DFT results

formula, space group, system, functional, remark, result
a-In-Zn-O (cation ratio In:Zn = 1:1), -, "Zn atom (bonded to 5 O at 1.93 to 2.48 Å), pristine structure from quench run 3", r2SCAN with semicore states, such values missed their lab check; a learned potential made the glass, quadrupole coupling C_Q of ⁶⁷Zn -23.8 MHz
CrTa₂B₂, P4/mbm, r2SCAN lattice parameters and atomic positions, HSE06 + Boltzmann transport with a constant mean free path, the same calculation in r2SCAN missed its lab check, apparent carrier density from the size of the mean Hall coefficient at 295 K 1.03 ×10²² cm⁻³; Hall mobility at 295 K per nm of mean free path 1.95 cm²/(V s)
reaction Ni(EtCp)* + H* → Ni* + EtCpH* on Ni/Si-terminated NiSi(111), -, EtCpH: 1-ethylcyclopentadiene, optB88-vdW//rev-vdW-DF2, this method puts whole depositions too far uphill, reaction energy (each species adsorbed separately) 0.26 eV
polar Pca2₁ phase of ZrO₂ with 6.25 cat.% Mg and compensating vacancies on 3.12% of O sites, -, "(111) film, in-plane biaxial strain 0%, a single quasi-random Zr₃₀Mg₂O₆₂ configuration", DFT (PBEsol), not checked against measurements; linear only in small fields, mean static permittivity (at fixed strain) 28.7; static permittivity normal to the film (at fixed strain) 29.6; static permittivity along the long axis a (at fixed strain) 21.6; static permittivity along b (at fixed strain) 27.4; static permittivity along the polar axis c (at fixed strain) 36.9
gaseous [Mg(NiPr2)2]2, -, -, PBE0-D3(BJ), -, shortest Mg-N distance (centre to ligand) 1.960 Å; longest Mg-N distance (centre to ligand) 2.115 Å; intrinsic atomic orbital charge on the central Mg 1.53 e; Bader charge on the central Mg 1.70 e; distance between the two central atoms 2.910 Å
"slab model of the orthorhombic Pca21 Hf₀.₅Zr₀.₅O₂ (001) surface (free-standing, 8 cation layers)", -, "alternating hafnium and zirconium planes, polar c axis, 2 H₂O taken up for every 26 Å² of each face, faces designated by the polarization as cut", r2SCAN+rVV10, "not checked against measurements; the film left that phase as it relaxed, and what it became depends on the search", mean bond length in cation layer 1 (counted from the polarization's positive face) 2.127 Å; mean bond length in cation layer 2 (counted from the polarization's positive face) 2.121 Å; mean bond length in cation layer 3 (counted from the polarization's positive face) 2.118 Å; mean bond length in cation layer 4 (counted from the polarization's positive face) 2.118 Å; mean bond length in cation layer 5 (counted from the polarization's positive face) 2.118 Å; mean bond length in cation layer 6 (counted from the polarization's positive face) 2.118 Å
substitutional N at the O site in amorphous Ga₂O₃, -, "O site, d(Ga–O) = 1.81, 1.89, 1.90 Å in the defect-free cell", HSE06 hybrid DFT, "a learned potential made the glass; not checked against measurements, and a related check on crystals missed; the RPA puts such levels lower in energy; one site in one model", transition level below conduction band (+1/-1) 1.36 eV
surface reaction NH₃* + Cl* ⟶ NH₂* + HCl* on the Cu(111) slab, -, -, harmonic transition-state theory on optB88-vdW//rev-vdW-DF2, the same calculation in rev-vdW-DF2 missed its lab check on barriers, "log10 of the forward rate constant in s⁻¹ (200 °C, per site at unit coverages) -2.7; log10 of the forward rate constant in s⁻¹ (300 °C, per site at unit coverages) 0.0; log10 of the forward rate constant in s⁻¹ (400 °C, per site at unit coverages) 2.0; log10 of the backward rate constant in s⁻¹ (300 °C, per site at unit coverages) 12.6"